Simulation summary

In<sub>2</sub>Al<sub>3</sub>As<sub>4</sub>P in No. 119 by SCAN (remark: doubtful: it includes the strain energy of another functional's geometry) => enthalpy of formation -0.49 eV atom⁻¹
MnPtCoGe in No. 216 by GGA-PBEsol => enthalpy of formation -0.17 eV atom⁻¹